Simulation summary

crystal; space group; functional; density of states within about 0.2 eV of the Fermi level [states/eV per atom]; shear modulus (Hill average) [GPa]; Young's modulus (Hill average) [GPa]; elastic constant C11 [GPa]; elastic constant C12 [GPa]; elastic constant C44 [GPa]
cubic perovskite SrNbO3; Pm-3m; GGA-PBEsol; 0.233; 86.25; 224.6; 373.6; 96.55; 62.18